compound  space group  method  ΔH_f [eV/atom]  expt.
Fe5Si2P  Cmcm  r2SCAN meta-GGA  -0.24  -
Ni5Be3Bi2  P4/nmm  r²SCAN+rVV10  -0.23  -
C2H4O2Se  P21  r²SCAN+D3  -0.40  -
U2TcC2  I4/mmm  r2SCAN meta-GGA  -0.25  -
Mn2Fe5O12  P1  r²SCAN+U  -1.62  -
ThI2Cl2  I212121  DFT (PBE)  -1.68  -
NaPbLaF6  P3  r²SCAN+rVV10  -3.56  -
Ba4P2S  I-42d  r²SCAN+rVV10  -1.63  -
Cs3Li3As2  P-62m  r2SCAN meta-GGA  -0.51  -
TlAgOF2  Pnma  DFT (PBE)  -1.08  -
LiFeP  P4/nmm  r²SCAN+rVV10  -0.59  -
SrAs  P-62m  HSEsol  -1.23  -
zinc metavanadate  C2221  r²SCAN+U  -2.18  -
cesium hexabromotungstate(IV)  Fm-3m  r²SCAN+rVV10  -1.31  formation enthalpy = -1132 kJ/mol (single crystal, 298 K)
Ni2BeSi  Fm-3m  r2SCAN meta-GGA  -0.52  -
CsCaCuC4  I-4m2  r2SCAN meta-GGA  0.27  -
CaBeF4  P6222  DFT (PBE)  -3.59  -
Ba3CrTe4Br  I4/mcm  DFT (PBE)  -1.33  -
Ba2La2MnW2O12  R-3m  r²SCAN+U  -2.98  -
RbCoS2  R-3m  r2SCAN meta-GGA  -0.74  -
MoNiP  Pnma  r2SCAN meta-GGA  -0.55  -
Cu2InGaS4  I-4  r2SCAN meta-GGA  -0.67  -
LiPbF3  Pnma  r²SCAN+rVV10  -2.83  -
KSrTiRuO6  F-43m  r²SCAN+rVV10  -2.50  -